{"formula": "Bi1 Gd1 Y1", "sg": "I4/mmm", "xc": "DFT (PBEsol)", "V/N [Å³/atom]": 28.3}
{"formula": "CoPtCu10", "sg": "C2/m", "xc": "PET-OMat-S (machine-learned potential)", "v_t (polycrystal) [km/s]": 2.269, "θ_D from the mean sound velocity [K]": 330.4}